Nb2O5 in the amorphous state, one H2O molecule, at one cell's bottleneck, in a ring of 5 Nb and 5 O atoms, centred 1.65 Å from the nearest atom of the undisturbed glass, closest contact H to O 2.17 Å | r2SCAN+rVV10 (remark: not checked against measurements; a learned potential made the glass; bonds of the glass change; for the intact gas, which may also react with the glass; one of the path's saddles is unconfirmed, so the barrier may be too low; a lower path may be missing) | ETS − E_gas for permeation (TS: highest point of the easiest path through the glass, gas: free-gas reference state): 0.39 eV | activation energy for diffusion, from the most stable site to the top of the easiest path through the glass: 1.32 eV | ZPE correction to the activation energy of permeation: 0.12 eV
LaAlO3 in the amorphous state, one Ne atom, at one cell's bottleneck, in a ring of 2 Al, 2 La and 4 O atoms, centred 1.35 Å from the nearest atom of the undisturbed glass, closest contact Ne to O 2.32 Å | r2SCAN+rVV10 (remark: not checked against measurements; a learned potential made the glass; bonds of the glass change; the top is approximate, as no saddle converged) | ETS − E_gas for permeation (TS: highest point of the easiest path through the glass, gas: free-gas reference state): 1.96 eV | activation energy for diffusion, from the most stable site to the top of the easiest path through the glass: 1.70 eV | ZPE correction to the activation energy of permeation: 0.04 eV
amorphous La2Si2O7, one H2 molecule, at one cell's bottleneck, in a ring of 2 La, 3 Si and 5 O atoms, centred 1.76 Å from the nearest atom of the undisturbed glass, closest contact H to O 1.96 Å | r2SCAN+rVV10 (remark: not checked against measurements; a learned potential made the glass; a structure isn't fully relaxed; the top is approximate, as no saddle converged) | ETS − E_gas for permeation (TS: highest point of the easiest path through the glass, gas: free-gas reference state): 0.97 eV | activation energy for diffusion, from the most stable site to the top of the easiest path through the glass: 0.89 eV | ZPE correction to the activation energy of permeation: 0.16 eV